With PBE+D3(BJ), we obtain for As4S3Se3 (Cm) (remark: without LO-TO splitting) a maximum zone-center phonon frequency (no LO-TO splitting) of 324 cm-1.
Calculations on AlGaInAs₃ (#44) with DFT-PBEsol (remark: without LO-TO splitting) yield a maximum zone-center phonon frequency (no LO-TO splitting) of 358 cm-1.
Calculations on Zn₂CdMgS₄ (#156) with DFT-PBEsol (remark: without LO-TO splitting) yield a maximum zone-center phonon frequency (no LO-TO splitting) of 379 cm-1.
With MACE-MPA-0 (machine-learned potential), we obtain for TaNbC2 (P-6m2) (remark: without LO-TO splitting) a maximum zone-center phonon frequency (no LO-TO splitting) of 554 cm-1.
With SevenNet-l3i5 (machine-learned potential), we obtain for AgCdIn (Fmmm) (remark: without LO-TO splitting) a maximum zone-center phonon frequency (no LO-TO splitting) of 145 cm-1.
Calculations on HfCoNiSi2 (I-4m2) with DFT-PBE (remark: without LO-TO splitting) yield a maximum zone-center phonon frequency (no LO-TO splitting) of 505 cm-1.
With MACE-MPA-0+D3(BJ) (machine-learned potential), we obtain for W4S3O5 (Cm) (remark: without LO-TO splitting) a maximum zone-center phonon frequency (no LO-TO splitting) of 573 cm-1.
With PET-OMat-S+D3(BJ) (machine-learned potential), we obtain for NiClI (#160) (remark: without LO-TO splitting) a maximum zone-center phonon frequency (no LO-TO splitting) of 238 cm-1.
Calculations on Zn₅S₂SeTe₂ (#44) with Stillinger-Weber (force field) (remark: without LO-TO splitting) yield a maximum zone-center phonon frequency (no LO-TO splitting) of 437 cm-1.
With PET-OMat-S (machine-learned potential), we obtain for NiRuGe₂ (#4) (remark: without LO-TO splitting) a maximum zone-center phonon frequency (no LO-TO splitting) of 278 cm-1.
Calculations on CuNiSe₂S₂ (#10) with DFT-PBEsol (remark: without LO-TO splitting) yield a maximum zone-center phonon frequency (no LO-TO splitting) of 399 cm-1.
Calculations on Na3AsSe4 (P-421c) with PET-MAD-S 1.6+D3(BJ) (machine-learned potential) (remark: without LO-TO splitting) yield a maximum zone-center phonon frequency (no LO-TO splitting) of 301 cm-1.